Simulation summary

Q: What does r2SCAN, Reuss's bound at 300 K give for ZnCaSbH [P4/nmm]?
A: The Reuss bulk modulus at 300 K by r2SCAN is 40 GPa.

Q: What does r2SCAN, Reuss's bound at 300 K give for zinc-blende GeSi?
A: The Reuss bulk modulus at 300 K by r2SCAN is 82 GPa.

Task: estimate the r2SCAN, Reuss's bound at 300 K result for CrHo2O6 [C2/c].
Answer: Reuss bulk modulus at 300 K by r2SCAN 125.2 GPa

Task: estimate the r2SCAN, Reuss's bound at 300 K result for Al2Cu2Si3P7 [C2].
Answer: Reuss bulk modulus at 300 K by r2SCAN 96.2 GPa